Crystal, Symmetry, Theory, Result, experimental value
NS2, "Im-3, no. 204", r2SCAN+D3(BJ), ρ_calc 2.092 g/cm^3; average nearest-neighbor distance 1.547 angstrom; unit-cell parameter a 9.062 angstrom; average distance from the S site to the atoms in its nearest-neighbour shell 1.547 angstrom, NS2 (phase not stated): density = 2.21 g/cm³
Sc2Rh3Ge, "R-3m, no. 166", DFT (r2SCAN), ρ_calc 8.065 g/cm^3; average nearest-neighbor distance 2.582 angstrom; unit-cell parameter a 5.415 angstrom; unit-cell parameter c 11.46 angstrom; avg. NN distance at the Sc site (16 neighbors) 3.070 angstrom, -
K2YO6Br, Fm-3m, DFT (r2SCAN), ρ_calc 4.396 g/cm^3; average nearest-neighbor distance 2.044 angstrom; unit-cell parameter a 8.032 angstrom; avg. NN distance at the Br site (6 neighbors) 1.787 angstrom, -
MgSrRh4, "F-43m, no. 216", DFT (r2SCAN), ρ_calc 8.293 g/cm^3; average nearest-neighbor distance 2.790 angstrom; unit-cell parameter a 7.485 angstrom; avg. NN distance at the Sr site (16 neighbors) 3.139 angstrom, -